Computed values

elementary step *SiO → *O + *Si on Ru(10-11) by harmonic transition-state theory on rev-vdW-DF2 (remark: this method missed its lab check on barriers) => lg(k_fwd/s⁻¹) at 200 °C 8.7, lg(k_fwd/s⁻¹) at 300 °C 9.4, lg(k_fwd/s⁻¹) at 400 °C 10.0, log10 of the reverse rate constant in s⁻¹ at 300 °C, per site at unit coverages 4.3, log₁₀ of the surface reaction probability per collision from the gas phase at 300 °C 0.0